Calculations on titanium-site tin (Sn_Ti) in Si2Ti [Fddd, No. 70] (with a the shortest axis and c the longest) with r2SCAN yield a relaxation volume (192-site supercell) of 11.4 Å³, a distance from the defect atom to the nearest Si atom of 2.74 Å and a Bader charge of the Sn defect atom of 0.22 e.
Calculations on a short-circuited metal-insulator-metal stack (metal: Pt(111), insulator: wurtzite Al0.67Sc0.33N(0001)) (8 cation planes thick, ordered alloy with zigzag chains of the rarer cation, fcc Pt strained to fit the film, abrupt single-domain model, with 2/3 N added for each outermost cation at its top interface, polarized away from the top interface) with r2SCAN+rVV10 (remark: not checked against measurements; an electrode reconstructed) yield an out-of-plane polarization in the film's middle as a share of the bulk's of 99 %.
With harmonic transition-state theory on rev-vdW-DF2, we obtain for decomposition of adsorbed Rh(CH2CHCH2)(CO)2 to adsorbed Rh(CH2CHCH2)(CO) and adsorbed CO on Al/Rh-terminated RhAl(110) (remark: this method missed its lab check on barriers) a log10 of the forward rate constant in s⁻¹ (200 °C) of 10.0, a log10 of the forward rate constant in s⁻¹ (300 °C) of 10.5, a log10 of the forward rate constant in s⁻¹ (400 °C) of 10.9, a log10 of the backward rate constant in s⁻¹ (300 °C, per site at unit coverages) of 6.1 and a log10 of the reaction probability per collision from the gas (300 °C) of 0.0.
Calculations on gaseous TaCl2 with ωB97M(2)//PBE0-D3(BJ) (remark: a ground state's spin is unsure) yield an energy of the broken-symmetry doublet relative to the quartet of 19.0 kJ/mol.
With r2SCAN, we obtain for one impact of a neutral 25 eV O atom on bare Cu(111) (incident along the normal, aimed at a point 0.1 Å from the highest Cu atom, on a line that passes 0.10 Å from Cu at the top and 1.36 Å from Cu 2.1 Å below the top, slab at 0 K, at the moment of the greatest force on the projectile) (remark: not checked against measurements; one trajectory, not a mean) a potential energy (relative to the slab at rest and the projectile far away) of 19.91 eV.
With r2SCAN ΔSCF on r2SCAN+rVV10 geometries, we obtain for a Cl atom (bonded to Si of the surface) of reacted SiH2Cl2 (split into ClH2Si (on Ni and Si) and Cl (on Si)) on bare (010) surface of NiSi (space group Pnma, b < a and b < c) (coverage 0.89 per nm²) (remark: its lab check passed, but had no case like this; the thin slab distorts; the surface is metastable, as it has a lower form; other products may be lower) a core-level Cl 2p3/2 binding energy (from the Fermi level, calibrated to one measured line) of 198.77 eV.
With HSE06 on r2SCAN geometries, we obtain for substitutional As on the Ga site at the Ga-core 90° Shockley partial in AsGa [F-43m, No. 216] (Burgers vector 1/6⟨112⟩, line along ⟨110⟩, glide plane (111), core structure: glide set, with the double-period reconstruction, one defect per 16.0 Å of line) (remark: the same calculation in r2SCAN missed its lab check in Si; includes the potential of a charged line, which depends on the cell) a binding energy to the dislocation (positive if they attract, Fermi level 0.45 eV above the valence band) of 1.88 eV and a binding energy to the dislocation (positive if they attract, Fermi level 1.19 eV above the valence band) of 1.19 eV.
With optB88-vdW//rev-vdW-DF2, we obtain for SiH2I2 adsorbed on Si-terminated PtSi(011) (axes b < a < c) precovered with 6.3 Cl per nm² (1.58 nm² cell) (remark: the same calculation in rev-vdW-DF2 missed its lab check on clean surfaces; the surface itself rearranges; it binds differently on the clean surface) a change in adsorption energy from the clean surface (positive if weaker) of 0.19 eV.
Calculations on gas-phase negative ion formation via e⁻ + GeH3(SiH3) → GeH2(SiH3) + H⁻ with CCSD(T)//ωB97X-D3(BJ) (remark: not checked against measurements) yield a thermochemical threshold energy at 0 K of 2.76 eV.
With r2SCAN on PBEsol geometries, we obtain for vacancies created by randomly removing W atoms in NW2 [I41/amd, No. 141] (12.0 per 100 lattice sites, or 18% of the W sites) a rough share of the projected density of states at the Fermi level (on W) of 92 % and a rough share of the projected density of states at the Fermi level (on N) of 8 %.
With r2SCAN+rVV10, we obtain for the reaction SiPh(OMe)3 → C9H13O3Si* + H* (by C-H scission; SiPh(OMe)3 = trimethoxy(phenyl)silane) on Mo (110), bare (1.12 nm² cell) (remark: this method missed its lab check on barriers; crowded by its periodic images) an activation barrier (from the adsorbed state) of 0.86 eV and a transition-state energy (relative to the separated reactants) of -3.63 eV.
Calculations on an O atom (bonded to 4 Zn; 2.99 Å from the defect) at an O vacancy (charge 0; the missing O was bonded to 4 Zn; nearest metals Zn at 1.6 Å, Zn at 1.7 Å, Zn at 1.7 Å, Zn at 1.9 Å and Zn at 3.7 Å) in amorphous Ga-Zn oxide (Ga:Zn = 1:5) with LAK on r2SCAN geometries (remark: such values missed their lab check; a learned potential made the glass) yield a quadrupole coupling C_Q of ¹⁷O of -2.09 MHz.
Calculations on the reaction Si2H6(g) → Si2H5* + H* (dissociative adsorption; Si2H5 goes to the Ge atom and H to the Si atom) at two neighbouring rebonded atoms at a step's foot (bare Si and bare Ge) on otherwise hydrogen-terminated Si(001) 2x1 surface with rebonded SB-type steps (4.73 nm² cell) with r2SCAN+rVV10 yield a Si-Ge distance at the transition state (a bond that the reaction forms) of 3.17 Å, a H-Si distance at the transition state (a bond that the reaction forms) of 1.74 Å, a Si-H distance at the transition state (a bond that the reaction breaks) of 1.64 Å and a lower bound on the transition state's imaginary frequency of 48 cm-1.
With rev-vdW-DF2//r2SCAN+rVV10, we obtain for tricarbonyl(trimethylenemethane)ruthenium adsorbed on a full inhibitor layer of acetic acid (bound by AcOH + OH* → C2H3O2* + H2O; 3.8 per nm²), less one molecule per cell, on amorphous-like RuO2 layer on Ru(0001) with 3.8 surface OH per nm² (modelling Ru's native oxide) (1.57 nm² cell) (remark: not checked against measurements; its electronic state is in doubt; one patch of a glass that a learned potential made; the reference layer relaxed to a lower form) a molecular adsorption energy (negative if bound) of -0.61 eV.
Calculations on gallium-site mercury (Hg_Ga) in GaInO4Zn [P2/m, No. 10] (Ga and Zn ordered in rows, charge 0, spin 1/2, about Cs symmetry, nucleus: O with 1 Hg at 2.09 Å and 3 In at 2.19 to 2.22 Å, 4.27 Å from the atom with the most spin) with HSE06 yield a principal ¹⁷O hyperfine value (smallest in size) of -6.37 MHz, a principal ¹⁷O hyperfine value (middle in size) of -6.41 MHz, a principal ¹⁷O hyperfine value (largest in size) of -83.5 MHz and a core-polarization part of the isotropic ¹⁷O hyperfine coupling of 22.1 MHz.
Calculations on an In atom (bonded to 5 O; to 6 O without the defect; 2.67 Å from the defect) at an O vacancy (charge +2; the missing O was bonded to 1 In, 2 Ga and 1 Zn; nearest metals Ga at 1.9 Å, Ga at 2.2 Å, Zn at 2.3 Å, In at 2.7 Å and Ga at 3.0 Å) in amorphous In-Ga-Zn oxide (In:Ga:Zn = 2:3:1) with HSE06 on r2SCAN geometries (remark: such values missed their lab check, which had only other elements; a learned potential made the glass) yield a quadrupole coupling C_Q of ¹¹⁵In of -150 MHz.
With harmonic transition-state theory on optB88-vdW//rev-vdW-DF2, we obtain for the surface reaction Mo(NH2)I4(ads) → Mo(NH2)I3(ads) + I(ads) on the Mo/N-terminated (001) plane of β-Mo2N (remark: the same calculation in rev-vdW-DF2 missed its lab check on barriers; no saddle, as the path falls straight to the products) a log10 of the forward rate constant in s⁻¹ (200 °C) of 13.0, a log10 of the forward rate constant in s⁻¹ (300 °C) of 13.1 and a log10 of the forward rate constant in s⁻¹ (400 °C) of 13.0.
Calculations on an ordered monolayer of the thiol C11H24S (R-SH → RS* + ½ H2, R = undecyl) on bare Pt(111) with BEEF-vdW on rev-vdW-DF2 geometries (remark: not checked against measurements; a small difference, which magnifies errors) yield a reaction energy per added molecule (on going from 3.75 to 4.28 per nm², negative if favourable) of -1.4 eV and a reaction energy per added molecule (on going from 4.28 to 5.00 per nm², negative if favourable) of 0.0 eV.
With harmonic transition-state theory on r2SCAN+rVV10//rev-vdW-DF2, we obtain for the F-transfer step from adsorbed CF2C(O)O to the Ir(111) surface, CF2C(O)O* → CFC(O)O* + F* (remark: the same calculation in rev-vdW-DF2 missed its lab check on barriers) a log10 of the forward rate constant in s⁻¹ (200 °C) of 7.2, a log10 of the forward rate constant in s⁻¹ (300 °C) of 8.3, a log10 of the forward rate constant in s⁻¹ (400 °C) of 9.0 and a log10 of the backward rate constant in s⁻¹ (300 °C, per site at unit coverages) of 7.8.
With r2SCAN on r2SCAN+rVV10 geometries, we obtain for a surface Hf atom (bonded to 7 O; 1.8 Å below the adsorbate-free surface's top heavy atom) beside reacted CF3COOH (split into C2F3O2 (on Hf) and H (on O)) on hydroxylated monoclinic HfO2 (-111) facet with 2.3 terminal OH and 2.3 μ-OH groups per nm² (coverage 0.76 per nm²) (remark: other products may be lower) a Bader charge of Hf (ground state) of 2.67 e and a Bader charge of Hf (with the core hole, counting its charge) of 2.81 e.
Calculations on the band of the antisymmetric Al-O stretch of OH bonded to three Al (mixed with the skeletal bend at OH bonded to three Al; bend of OH bonded to Al; 7 modes per cell) on hydroxylated α-Al2O3(0001) surface with 5.1 terminal and 5.1 bridging OH groups per nm² (1.4 nm² cell) with rev-vdW-DF2 (remark: such values missed their lab check in r2SCAN+rVV10) yield a harmonic wavenumber (intensity-weighted mean) of 616 cm-1.
Calculations on the gas-phase dissociative ionization e⁻ + TiF4(OMe2) → TiF3(OMe2)⁺ + F + 2 e⁻ with B2GP-PLYP-D3(BJ)//ωB97X-D3(BJ) (remark: not checked against measurements) yield a thermochemical threshold energy at 0 K of 12.32 eV.
Calculations on a surface Ti atom (bonded to 5 N, and to Cl of the adsorbate; 0.1 Å below the adsorbate-free surface's top heavy atom; one of 2 alike) beside reacted SiH2Cl2 (split into ClH2Si (on Ti) and Cl (on Ti)) on bare TiN (100) substrate (coverage 0.86 per nm²) with r2SCAN ΔSCF on r2SCAN+rVV10 geometries (remark: its lab check passed, but had no case like this; other products may be lower) yield a core-level Ti 2p3/2 binding-energy shift (relative to the substrate's own line) of 0.24 eV, an initial-state part of the Ti 2p3/2 shift (relative to the substrate's own line) of 0.35 eV and a final-state (screening) part of the Ti 2p3/2 shift (relative to the substrate's own line) of -0.11 eV.
With HSE06 at r2SCAN's lattice, we obtain for a defect pair of oxygen-site carbon and the fluorine interstitial (C_O–F_i) in alpha-quartz O2Si [P3221, No. 154] (charge +1, C1 symmetry, local vibrational mode: the highest of 2, mainly a stretch of F-C) (remark: its lab check passed, but had no case like this) a harmonic wavenumber of 1434 cm-1.